First-principles data

- diamond cubic Si (Fd-3m), Se on Si's site next to interstitial H, charge 0, C3v symmetry, atom: the defect's H, with 1 Si as neighbours: r²SCAN harmonic zero-point energy with H less that with D 63 meV